First-principles data

| formula | space group | case | functional | remark | result |
|---|---|---|---|---|---|
| FePt4Ni3 | #139 | neutral Pt-on-Fe antisite defect, periodic cell with 32 atoms | DFT-PBEsol | - | average DOS within approximately ±0.4 eV of the Fermi level 1.263 states/eV per atom; spin polarisation of the electronic states near the Fermi level -27.99 %; total magnetic moment per cell 22.57 μB; max. atomic spin moment m_s 3.120 μB |
| PtPd3 | P-6m2 | Ir substituting for Pt, 1 in 9 | DFT-PBEsol | - | substitution energy 0.4 eV |
| Zr3CN2 | #187 | Cl-on-C substitution, 1 out of 6 | DFT-r2SCAN | - | average DOS within approximately ±0.4 eV of the Fermi level 0.255 states/eV per atom |
| NdPdGe2 | #63 | - | DFT-PBEsol | doubtful: the run may have ended in a false, metastable or unconverged electronic or spin state | formation energy -0.8 eV atom⁻¹ |